Simulation summary

r2SCAN run on Fe2RhAl3 (space group P4/mmm, tetragonal) finished: R(450 nm) = 46 %, R(550 nm) = 51 %, R(633 nm) = 51 %, R(650 nm) = 52 %